Calculated properties

Calculations on NiAs-type BiPt with PBEsol yield a bulk modulus K of 123 GPa.